First-principles data

## hydroxylated α-Al₂O₃(0001) surface with 5.1 terminal and 5.1 bridging OH groups per nm², surface Al atom (bonded to 4 O, and to O of the adsorbate; 1.6 Å below the adsorbate-free surface's top heavy atom) beside intact adsorbed EtOH, coverage 0.73 per nm²
r²SCAN ΔSCF on r²SCAN+rVV10 geometries results
remark: a bond of the surface opens
core-level Al 2p3/2 binding-energy shift (relative to the substrate's own line): 0.74 eV
initial-state part of the Al 2p3/2 shift (relative to the substrate's own line): 0.40 eV
final-state (screening) part of the Al 2p3/2 shift (relative to the substrate's own line): 0.34 eV